{"formula": "CsVOBr4", "sg": "C2", "xc": "r2SCAN+rVV10", "volume [Å³ per atom]": 29.9}